gas-phase reaction MgFCl → MgCl + F by PBE0-D3(BJ) => Mg-F distance to the leaving ligand in the reactant 1.746 Å, total Wiberg-Mayer bond order to the leaving ligand 0.23, relaxed force constant of the bond that breaks 344 N/m, Bader charge on the leaving ligand in the reactant -0.89 e, electronic dissociation energy to unrelaxed fragments 558 kJ/mol